crystal; space group; case; method; remark; result
TiMo2TaSi4; Pmm2; -; PET-OMat-S (machine-learned potential); -; energy of formation -0.32 eV/atom
tetragonal Li2AgPS4; I-42m, No. 121; +2.25% shear strain between [100] and [001]; HSE; -; "calculated smallest direct gap 3.795 eV; energy relative to the unstrained cell 0.620 meV/atom; shear stress 0.442 GPa"
cubic HfCdF6; Fm-3m, No. 225; -; optB88-vdW; -; volume 19.0 Å³/atom
FrRbAg2Te2; P-3m1; +1.12% shear strain between [11-20] and [1-100]; HSE; without LO-TO splitting; top optical phonon 128 cm-1
Y2In2S; R-3m; -1% biaxial strain in the (0001) plane; PET-MAD-S 1.6 (machine-learned potential); -; lowest optical phonon at the zone centre (negative if imaginary) 41.88 cm⁻¹
Sn2GeSi; P-4m2; -1% biaxial strain in the (001) plane; GFN1-xTB (tight binding); -; volume 27.7 Å³/atom
tetragonal SnAuCu; I4/mmm, No. 139; +4.5% uniaxial strain along [110]; GGA-PBEsol; -; calculated band gap 0.00 eV
tetragonal CuMn; P4/mmm, No. 123; -; DFT-LDA; -; "density of states within about 0.4 eV of the Fermi level 0.767 states/eV per atom; largest spin moment on one atom 3.109 μB"
orthorhombic ZnCd3Te4; Amm2, No. 38; -1.5% uniaxial strain along [100]; PBE0-1/3; without LO-TO splitting; top optical phonon 163 cm-1
tetragonal HfZnCu2S4; I-42m, No. 121; -; HSE; -; calculated band gap 2.40 eV
orthorhombic SiGe; Amm2, No. 38; -; GGA-PBEsol; -; lowest optical phonon at the zone centre (negative if imaginary) 64.55 cm⁻¹
Ti2Al5Ag; Amm2; -; EAM (force field); -; bulk modulus 76 GPa
Cs2PbCl2At2; I4/mmm; -2% uniaxial strain along [110]; BEEF-vdW; -; volume 48.6 Å³/atom
monoclinic Ga2Cu2SeTe3; C2, No. 5; -1.2% biaxial strain in the (001) plane; GGA-PBEsol; -; volume 25.0 Å³/atom
monoclinic Sn4Ge2Si3C3; Cm, No. 8; -; PET-OMat-S (machine-learned potential); -; volume 20.1 Å³/atom
trigonal Lu2C; P-3m1, No. 164; -; r²SCAN; -; energy of formation -0.50 eV/atom